At the DFT (PBEsol) level, TiVSi2 (R-3m) shows a volume of 15 Å³/atom.
According to r²SCAN+D3(BJ), In2GaAlSb4 (Cm) (remark: doubtful: it includes the strain energy of another functional's geometry) has a formation energy of -0.2 eV/atom.